Calculations on acetylacetone (enol) adsorbed on Ge(100)-(2×1), with one SH and one H on each dimer, and every SH on the same side of the row (coverage 0.78 per nm², intact) with RPBE-D3//r²SCAN+rVV10 (remark: not checked against measurements) yield an adsorption energy E$_{ads}$ (negative = exothermic) of -0.49 eV.
With rev-vdW-DF2, we obtain for an AlCl₃ surface species on the mixed Al–Ni termination of NiAl(110) with cyclopentadienyl (Cp) preadsorbed at an areal density of 3.7 nm⁻² (slab area 1.64 × 10⁻¹⁴ cm² per cell) (remark: this method missed its lab check on clean surfaces; an adsorbed state may be short-lived) an E$_{ads}$ (negative if bound) of -1.17 eV.
With RPBE//rev-vdW-DF2, we obtain for adsorbed BH$_3$ on Rh(111) bearing 1.3 preadsorbed 1,1,1,5,5,5-hexafluoroacetylacetonate (hfac) groups per nm² (1.57 nm² cell, hfac: hexafluoroacetylacetonate) (remark: the same calculation in rev-vdW-DF2 missed its lab check on clean surfaces) an E$_{ads}$ (negative if bound) of -2.00 eV.
Calculations on CO$_2$ on the (101) surface of α-cristobalite SiO$_2$ carrying 4.9 F atoms per nm² (intact molecule, surface coverage 0.61 nm^-2) with HSE06-D3//r²SCAN+rVV10 (remark: not checked against measurements) yield an adsorption energy E$_{ads}$ (negative = exothermic) of -0.21 eV.
Calculations on CH$_3$NCH$_2$ adsorbed on Al-terminated Al$_3$Ti(110) precovered with 11.4 C per nm² (slab area 1.4 × 10⁻¹⁴ cm² per cell) with optB88-vdW//rev-vdW-DF2 (remark: the same calculation in rev-vdW-DF2 missed its lab check on clean surfaces; the surface itself rearranges; may include a further rebuilding of the surface) yield an E$_{ads}$ (negative if bound) of -2.54 eV and a change in adsorption energy relative to the clean surface (positive = weaker binding) of -1.11 eV.
With RPBE-D3//r²SCAN+rVV10, we obtain for TiI4 adsorbed on bare monoclinic HfO2(-111) (coverage 0.76 per nm², intact) (remark: not checked against measurements; at best metastable, as a reacted form is lower in r2SCAN+rVV10) an adsorption energy E$_{ads}$ (negative = exothermic) of -2.55 eV.
With r²SCAN+rVV10, we obtain for SiMe3(NMe2) adsorbed on β-Si3N4(0001) with 6.0 Si-H and 6.0 NH per nm² (coverage 0.67 per nm², intact) (remark: not checked against measurements) an adsorption energy E$_{ads}$ (negative = exothermic) of -0.57 eV.
With r²SCAN+rVV10//rev-vdW-DF2, we obtain for TaI$_5$ on Si-terminated TaSi$_2$(10$\bar{1}$2) with 6.5 preadsorbed CH$_3$ per nm² (slab area 1.53 × 10⁻¹⁴ cm² per cell) (remark: the same calculation in rev-vdW-DF2 missed its lab check on clean surfaces; the surface itself rearranges; an adsorbed state may be short-lived) an E$_{ads}$ (negative if bound) of -1.12 eV.
With HSE06-D3//r²SCAN+rVV10, we obtain for Hf(NMe2)4 adsorbed on bare diamond(100), with symmetric dimers (2×1) (coverage 0.99 per nm², intact) (remark: the same calculation in r2SCAN+rVV10 missed its lab check; partly dissociated, with a bond stretched by over 18%; at best metastable, as a reacted form is lower in r2SCAN+rVV10) an adsorption energy E$_{ads}$ (negative = exothermic) of -3.17 eV.
With r²SCAN+rVV10, we obtain for SiMe3Cl adsorbed on bare WC(0001), ending in W (intact molecule, surface coverage 1.14 nm^-2) (remark: this method missed its lab check; at best metastable, as a reacted form is lower in r2SCAN+rVV10) an adsorption energy E$_{ads}$ (negative = exothermic) of -0.75 eV.
Calculations on MoO$_2$Cl$_2$* on m-ZrO$_2$(001) fluorinated with 7.5 bridging F per nm² (intact molecule, surface coverage 0.93 nm^-2) with RPBE-D3//r²SCAN+rVV10 (remark: not checked against measurements) yield an adsorption energy E$_{ads}$ (negative = exothermic) of -1.49 eV.
With r²SCAN+rVV10//rev-vdW-DF2, we obtain for Co(CO)$_4$_ad on the CoSi(100) facet terminated by both Co and Si and already bearing H adatoms at an areal density of 12.8 nm⁻² (slab area 1.17 × 10⁻¹⁴ cm² per cell) (remark: the same calculation in rev-vdW-DF2 missed its lab check on clean surfaces; the layer rearranges into a higher form than its reference, and a lower one may exist; it may split as it lands; the slab's lower magnetic state isn't used) an E$_{ads}$ (negative if bound) of -1.51 eV.